First-principles data

When a (110) slab of In2Ni2Sr (C2/m) (11.4 Å thick layer) is calculated with hybrid DFT (HSE06), the calculated band gap Eg is 0.0 eV.